DFT results

crystal & space group & system & method & density of states within about 0.4 eV of the Fermi level [states/eV per atom] & energy relative to the unstrained cell [meV/atom] & mean in-plane stress, positive in tension [GPa] \\
\hline
orthorhombic Zr3Ti2Si3 & #63 & +0.5% biaxial strain parallel to (100) & PBEsol & 0.881 & 0.366 & 0.704 \\